First-principles data

1. CoNi [P2/m]: PET-OMat-S (machine-learned potential) formation energy 0.0 eV/atom
2. AgCl₆Cs₂Ga [P4/mmm]: PBEsol formation energy -1.4 eV/atom